Compound  Symmetry  Functional  Remark  Result
monoclinic GaIn<sub>3</sub>PSb<sub>3</sub>  Pm  DFT-PBEsol  -  G<sub>VRH</sub> 22.46 GPa; VRH-averaged elastic modulus E 58.36 GPa; Poisson's ratio (Hill) 0.299; H<sub>V</sub> (empirical estimate) 3.392 GPa; longitudinal sound velocity v<sub>l</sub> (polycrystalline) 3.779 km s⁻¹; polycrystalline transverse sound velocity 2.023 km s⁻¹
trigonal C<sub>2</sub>Ge<sub>2</sub>TaV<sub>3</sub>  P3m1  MACE-MPA-0 (machine-learned potential)  -  G<sub>VRH</sub> 101.5 GPa; VRH-averaged elastic modulus E 259.1 GPa; elastic stiffness coefficient c<sub>11</sub> 336.1 GPa; elastic stiffness coefficient c<sub>12</sub> 120.0 GPa; elastic stiffness coefficient c<sub>13</sub> 140.4 GPa; elastic stiffness coefficient c<sub>33</sub> 264.9 GPa
In2Ga2Sb3As  P3m1  PET-MAD-S 1.6 (machine-learned potential)  -  G<sub>VRH</sub> 24.37 GPa; VRH-averaged elastic modulus E 62.33 GPa; elastic stiffness coefficient c<sub>11</sub> 78.55 GPa; elastic stiffness coefficient c<sub>12</sub> 31.39 GPa; elastic stiffness coefficient c<sub>13</sub> 25.84 GPa; elastic stiffness coefficient c<sub>33</sub> 101.4 GPa
tetragonal Co<sub>2</sub>GaGeSr<sub>2</sub>  P4mm  SevenNet-l3i5 (machine-learned potential)  -  G<sub>VRH</sub> 19.94 GPa; VRH-averaged elastic modulus E 52.35 GPa; elastic stiffness coefficient c<sub>11</sub> 92.77 GPa; elastic stiffness coefficient c<sub>12</sub> 29.08 GPa; elastic stiffness coefficient c<sub>13</sub> 32.72 GPa; elastic stiffness coefficient c<sub>33</sub> 55.42 GPa
tetragonal BeS<sub>2</sub>Zn  P-4m2  PET-OMat-S (machine-learned potential)  -  G<sub>VRH</sub> 45.62 GPa; VRH-averaged elastic modulus E 115.0 GPa; elastic stiffness coefficient c<sub>11</sub> 146.7 GPa; elastic stiffness coefficient c<sub>12</sub> 29.86 GPa; elastic stiffness coefficient c<sub>13</sub> 60.20 GPa; elastic stiffness coefficient c<sub>33</sub> 125.3 GPa
cubic Fe<sub>4</sub>HfPd  F-43m  MACE-MPA-0 (machine-learned potential)  -  G<sub>VRH</sub> 88.64 GPa; VRH-averaged elastic modulus E 230.4 GPa; elastic stiffness coefficient c<sub>11</sub> 295.3 GPa; elastic stiffness coefficient c<sub>12</sub> 139.8 GPa; elastic stiffness coefficient c<sub>44</sub> 96.77 GPa; Poisson's ratio (Hill) 0.300
monoclinic Al<sub>5</sub>Nb  Cm  SevenNet-l3i5 (machine-learned potential)  -  G<sub>VRH</sub> 19.25 GPa; VRH-averaged elastic modulus E 54.01 GPa; Poisson's ratio (Hill) 0.403; longitudinal sound velocity v<sub>l</sub> (polycrystalline) 5.555 km s⁻¹; polycrystalline transverse sound velocity 2.237 km s⁻¹; θ<sub>D</sub>^el 296.9 K
hexagonal AuI<sub>2</sub>Rb  P6<sub>3</sub>/mmc  DFT-PBEsol  -  G<sub>VRH</sub> 0.82 GPa; VRH-averaged elastic modulus E 2.38 GPa; elastic stiffness coefficient c<sub>11</sub> 7.71 GPa; elastic stiffness coefficient c<sub>12</sub> 5.31 GPa; elastic stiffness coefficient c<sub>13</sub> 6.37 GPa
Sr2Ca2Bi2S  I4/mmm  PET-MAD-S 1.6 (machine-learned potential)  -  G<sub>VRH</sub> 26.58 GPa; VRH-averaged elastic modulus E 63.57 GPa; elastic stiffness coefficient c<sub>11</sub> 87.53 GPa; elastic stiffness coefficient c<sub>12</sub> 6.41 GPa; elastic stiffness coefficient c<sub>13</sub> 10.61 GPa; elastic stiffness coefficient c<sub>33</sub> 83.17 GPa
cubic AgAsBa<sub>2</sub>  Fm-3m  PET-MAD-S 1.6 (machine-learned potential)  -  G<sub>VRH</sub> 16.16 GPa; VRH-averaged elastic modulus E 42.07 GPa; elastic stiffness coefficient c<sub>11</sub> 70.03 GPa; elastic stiffness coefficient c<sub>12</sub> 17.91 GPa; elastic stiffness coefficient c<sub>44</sub> 11.62 GPa; Poisson's ratio (Hill) 0.301
tetragonal GeHf<sub>2</sub>Sb<sub>2</sub>Si  P-4m2  PET-OMat-S (machine-learned potential)  -  G<sub>VRH</sub> 62.22 GPa; VRH-averaged elastic modulus E 155.0 GPa; elastic stiffness coefficient c<sub>11</sub> 153.3 GPa; elastic stiffness coefficient c<sub>12</sub> 82.80 GPa; elastic stiffness coefficient c<sub>13</sub> 64.64 GPa; elastic stiffness coefficient c<sub>33</sub> 184.4 GPa
monoclinic Br<sub>4</sub>ORbV  C2  DFT-PBEsol  -  G<sub>VRH</sub> 4.44 GPa; VRH-averaged elastic modulus E 11.33 GPa; Poisson's ratio (Hill) 0.275; longitudinal sound velocity v<sub>l</sub> (polycrystalline) 1.905 km s⁻¹; polycrystalline transverse sound velocity 1.061 km s⁻¹; θ<sub>D</sub>^el 115.3 K
Pt2AuAl  P4/mmm  MACE-MPA-0 (machine-learned potential)  -  G<sub>VRH</sub> 65.16 GPa; VRH-averaged elastic modulus E 176.5 GPa; elastic stiffness coefficient c<sub>11</sub> 268.7 GPa; elastic stiffness coefficient c<sub>12</sub> 163.2 GPa; elastic stiffness coefficient c<sub>13</sub> 174.2 GPa; elastic stiffness coefficient c<sub>33</sub> 260.0 GPa
orthorhombic AuBaScTe<sub>3</sub>  Cmcm  MACE-MPA-0 (machine-learned potential)  -  G<sub>VRH</sub> 16.37 GPa; VRH-averaged elastic modulus E 42.66 GPa; Poisson's ratio (Hill) 0.303; longitudinal sound velocity v<sub>l</sub> (polycrystalline) 2.901 km s⁻¹; polycrystalline transverse sound velocity 1.542 km s⁻¹; θ<sub>D</sub>^el 163.9 K
FrTlIBr  P2/m  PET-MAD-S 1.6 (machine-learned potential)  doubtful: it relaxed to a cell whose proportions differ from the given one's by over 8%  G<sub>VRH</sub> 4.29 GPa; VRH-averaged elastic modulus E 11.49 GPa; highest Γ-point phonon frequency of the simulation cell 73.57 cm⁻¹; FrTlBr<sub>2</sub>–FrTlI<sub>2</sub> mixing energy (R-3m endmembers as reference) 14.87 meV per atom; Poisson's ratio (Hill) 0.338; longitudinal sound velocity v<sub>l</sub> (polycrystalline) 1.784 km s⁻¹
Al4P2AsSb  Pmm2  PET-OMAD-S+D3(BJ) (machine-learned potential)  -  G<sub>VRH</sub> 34.30 GPa; VRH-averaged elastic modulus E 89.06 GPa; Poisson's ratio (Hill) 0.298; H<sub>V</sub> (empirical estimate) 5.179 GPa; longitudinal sound velocity v<sub>l</sub> (polycrystalline) 5.918 km s⁻¹; polycrystalline transverse sound velocity 3.172 km s⁻¹
orthorhombic GeNiY<sub>2</sub>  Amm2  PET-OMat-S (machine-learned potential)  -  G<sub>VRH</sub> 36.30 GPa; VRH-averaged elastic modulus E 94.18 GPa; Poisson's ratio (Hill) 0.297; longitudinal sound velocity v<sub>l</sub> (polycrystalline) 4.615 km s⁻¹; polycrystalline transverse sound velocity 2.478 km s⁻¹; θ<sub>D</sub>^el 295.3 K
orthorhombic Ir<sub>3</sub>Rh<sub>3</sub>TaV<sub>2</sub>Zn<sub>3</sub>  Imm2  MACE-MPA-0 (machine-learned potential)  -  G<sub>VRH</sub> 86.95 GPa; VRH-averaged elastic modulus E 232.0 GPa; highest Γ-point phonon frequency of the simulation cell 210.5 cm⁻¹; TaIrRhZn–VIrRhZn mixing energy (I-4m2 endmembers as reference) 6.969 meV per atom; Poisson's ratio (Hill) 0.334; longitudinal sound velocity v<sub>l</sub> (polycrystalline) 5.124 km s⁻¹
monoclinic Cd<sub>3</sub>Se<sub>4</sub>Zn  Cm  MACE-MPA-0 (machine-learned potential)  -  G<sub>VRH</sub> 15.47 GPa; VRH-averaged elastic modulus E 41.44 GPa; Poisson's ratio (Hill) 0.340; longitudinal sound velocity v<sub>l</sub> (polycrystalline) 3.490 km s⁻¹; polycrystalline transverse sound velocity 1.720 km s⁻¹; θ<sub>D</sub>^el 188.2 K
tetragonal Ga<sub>4</sub>LaTi<sub>2</sub>  I4/mmm  PET-OMat-S (machine-learned potential)  -  G<sub>VRH</sub> 37.34 GPa; VRH-averaged elastic modulus E 97.31 GPa; elastic stiffness coefficient c<sub>11</sub> 143.6 GPa; elastic stiffness coefficient c<sub>12</sub> 58.06 GPa; elastic stiffness coefficient c<sub>13</sub> 59.89 GPa; elastic stiffness coefficient c<sub>33</sub> 105.6 GPa
Sc2ZnC  P63/mmc  PET-OMat-S (machine-learned potential)  -  G<sub>VRH</sub> 37.59 GPa; VRH-averaged elastic modulus E 95.88 GPa; elastic stiffness coefficient c<sub>11</sub> 151.1 GPa; elastic stiffness coefficient c<sub>12</sub> 50.27 GPa; elastic stiffness coefficient c<sub>13</sub> 33.84 GPa; elastic stiffness coefficient c<sub>33</sub> 112.5 GPa
cubic gallium antimonate  F-43m  MACE-MPA-0 (machine-learned potential)  -  G<sub>VRH</sub> 16.36 GPa; VRH-averaged elastic modulus E 45.65 GPa; elastic stiffness coefficient c<sub>11</sub> 82.51 GPa; elastic stiffness coefficient c<sub>12</sub> 67.24 GPa; elastic stiffness coefficient c<sub>44</sub> 27.08 GPa; Poisson's ratio (Hill) 0.395
cubic InOSc<sub>3</sub>  Pm-3m  PET-OMat-S (machine-learned potential)  -  G<sub>VRH</sub> 58.22 GPa; VRH-averaged elastic modulus E 145.2 GPa; elastic stiffness coefficient c<sub>11</sub> 166.1 GPa; elastic stiffness coefficient c<sub>12</sub> 60.20 GPa; elastic stiffness coefficient c<sub>44</sub> 62.01 GPa; Poisson's ratio (Hill) 0.247
rhombohedral AgAuNiSr  R3m  MACE-MPA-0 (machine-learned potential)  -  G<sub>VRH</sub> 20.60 GPa; VRH-averaged elastic modulus E 54.04 GPa; elastic stiffness coefficient c<sub>11</sub> 97.10 GPa; elastic stiffness coefficient c<sub>12</sub> 42.21 GPa; elastic stiffness coefficient c<sub>13</sub> 22.25 GPa; elastic stiffness coefficient c<sub>33</sub> 72.34 GPa